Calculated properties

Task: estimate the r2SCAN+rVV10 result for Nb2IrPd (P4/mmm, no. 123).
Answer: volume 15.8 Å³ per atom

Task: estimate the rev-vdW-DF2 result for Ge4SSe3 (Cmc21, no. 36).
Answer: volume 22.9 Å³ per atom

Q: What does GGA-PBEsol give for Hf12CoPt3 (Fm-3, no. 202)?
A: The volume is 18.7 Å³ per atom.

Task: estimate the GGA-PBEsol result for Rh5Al (Cmmm).
Answer: volume 13.5 Å³ per atom

Q: What does TPSSh give for MgZn2HgSTe3 (Pm, no. 6)?
A: The volume is 29.1 Å³ per atom.

Q: What does MACE-MPA-0 (machine-learned potential) give for Cu2ZrSTe2 (C2/m, no. 12)?
A: The volume is 23.8 Å³ per atom.

Task: estimate the MACE-MPA-0 (machine-learned potential) result for SrAuAs (P-6m2, no. 187).
Answer: volume 25.9 Å³ per atom

Q: What does GGA-PBEsol give for Ni6InSn (P-6m2, no. 187)?
A: The volume is 12.4 Å³ per atom.

Q: What does PET-OMAD-S (machine-learned potential) give for Al2GaN3 (Immm, no. 71)?
A: The volume is 8.7 Å³ per atom.

Task: estimate the PET-OMAD-S (machine-learned potential) result for Ca3RhCu (Pmmn, no. 59).
Answer: volume 24.2 Å³ per atom

Task: estimate the r2SCAN meta-GGA result for VAlF5 (Immm).
Answer: volume 11.9 Å³ per atom

Q: What does GGA-PBEsol give for CrTiCN (P4mm)?
A: The volume is 9.0 Å³ per atom.